First-principles data

formula, symmetry, case, functional, remark, result
amorphous InGaZnO4, -, "In atom (bonded to 5 O at 2.00 to 2.38 Å), defect-free, quenched sample 3", LAK on r2SCAN geometries, "such values missed their lab check, which had only other elements; a learned potential made the glass", quadrupole coupling C_Q of ¹¹⁵In 221 MHz
amorphous HfO₂ sandwiched between TiN(001) electrodes, -, O atom (bonded to 1 Ti at 2.23 Å and 4 Hf at 2.27 to 2.52 Å; 2.2 Å into the amorphous HfO2 from the electrode's outer plane) in a stack, LAK ΔSCF on r2SCAN geometries, "atoms' shifts narrowly missed their lab check; one small model of the interface; the stack has a lower, rebuilt form; the shift's zero is unsure by a few tenths of an eV", core-level O 1s binding-energy shift (relative to the mean line 3 to 5.5 Å from the metal in the amorphous HfO2) -0.11 eV
HfO2, Pca21, "Al on Hf's site, charge +1, spin 1, about C1 symmetry, nucleus: O with 1 Al at 1.94 Å and 3 Hf at 2.14 to 2.39 Å, 2.68 Å from the atom with the most spin", DFT-HSE06, "a lower, rearranged state exists; the electron may be partly the host's own; the sign means little, as η is near 1", quadrupole coupling eQVzz/h of ¹⁷O -1.25 MHz; field-gradient asymmetry η 0.98
the aqueous reaction NH2OH + Ge(OH)3(OGe(OH)3) → Ge(OH)3(ONH2) + Ge(OH)4, -, "undissociated molecules at 1 mol/L in pure water, no explicit solvent", ωB97M-V/SMD//B3LYP-D4, checked against only a few measurements, Gibbs energy of reaction at 25 °C 6.5 kJ/mol; electronic energy of reaction 16.2 kJ/mol
amorphous In-Ga-Zn oxide (In:Ga:Zn = 5:1:6), -, "O atom (bonded to 3 In and 1 Zn; 3.89 Å from the defect) at an O vacancy holding one H (charge -1; as H on metal; the missing O was bonded to 1 In and 3 Zn; nearest metals Zn at 1.6 Å, Zn at 1.8 Å, In at 2.0 Å, Zn at 2.2 Å and Zn at 3.1 Å)", LAK on r2SCAN geometries, "such values missed their lab check; a learned potential made the glass; it may ionize in a larger cell; metals trap two of the electrons, and in HSE06 such forms are almost never as stable as charge +1", quadrupole coupling C_Q of ¹⁷O -1.66 MHz
aqueous cleavage of the Si-O bond of Si(OH)-O at a bridgehead of the cage Si(OSiH2O)3SiH (a cluster model of SiO2) by acid hydrolysis with H3O⁺, -, "with 3 extra explicit water molecules and 1 M etchant, via an associative route", r2SCAN-D4/SMD//B3LYP-D4, "this method missed its lab check; probably too high, as the hydronium must stay beside the bond", Gibbs energy of the product complex relative to the separated reactants (25 °C) 41.0 kJ/mol
amorphous SiO2 with 4.1 OH per nm², -, "reaction SiMe2(nBu)(NMe2) → SiC8H21N(H)* (in which the surface's O-H bond parts, with what it took from the surface in brackets; SiMe2(nBu)(NMe2) = butyl(dimethylamino)dimethylsilane), 1.45 nm² cell, gas at 10 Pa", transition-state theory on rev-vdW-DF2//r2SCAN+rVV10, this method missed its lab check on sticking probabilities; one patch of a glass that a learned potential made; the saddle may be that of another motion; the slab has a lower form, log10 of the rate constant of the reaction from the adsorbed state in s⁻¹ (250 °C) 8.4
amorphous In-Ga-Zn-O (In:Ga:Zn = 5:1:3), -, "O atom (bonded to 4 In at 2.11 to 2.58 Å), quenched sample no. 3, free of defects", r2SCAN with semicore states, "such values missed their lab check; a learned potential made the glass; the sign means little, as η is near 1", quadrupole coupling C_Q of ¹⁷O 0.83 MHz
the gas-phase ligand exchange VOCl3 + Al(CH3)3 → VO(CH3)Cl2 + Al(CH3)2Cl, -, -, r2SCAN-D4//ωB97X-D3(BJ), not checked against measurements, reaction enthalpy at 298 K -43.0 kJ/mol
hexagonal Re, "P6₃/mmc, no. 194", "1/3[11̄00](0001) slip, 2% biaxial tensile strain in the plane", DFT-r2SCAN, not checked against measurements, unstable stacking fault energy (relaxed only along the normal) 580 mJ/m²; fraction of the slip at the energy's maximum (relaxed only along the normal) 0.6; greatest restoring stress (relaxed only along the normal) 8.74 GPa; fault energy after the whole slip (relaxed only along the normal) 197 mJ/m²
"perovskite SrHfO₃:Y,F (1 Y_Hf + 1 F_O per 8 f.u.)", -, "most stable configuration found, fully relaxed, P1 symmetry, pseudocubic a ≤ b ≤ c", DFT (LDA), the same calculation in r2SCAN+rVV10 missed its lab check, soft-mode frequency along a 195 cm-1; soft-mode frequency along b 237 cm-1; soft-mode frequency along c 194 cm-1; soft-mode share of the ionic permittivity along a 0.18; soft-mode share of the ionic permittivity along b 0.09; soft-mode share of the ionic permittivity along c 0.13
[Cu(H₂O)₆]²⁺ + HO₂⁻ = [Cu(HO₂)(H₂O)₄]⁺ + 2 H₂O (aqueous), -, "ligand, in any protonation state: peroxide", r2SCAN-D4/SMD//B3LYP-D4 with 12 explicit outer waters, the same calculation in ωB97M-V/SMD missed its lab check; the method's mean absolute error on like measurements is 1.9 log units, log10 of the binding constant at 25 °C 9.4